1. In4GaBP3As3 (Cm): r2SCAN+D4 (remark: doubtful: it includes the strain energy of another functional's geometry) formation energy per atom -0.3 eV/atom
2. WGeSi (C2/m): PBEsol formation energy per atom -0.2 eV/atom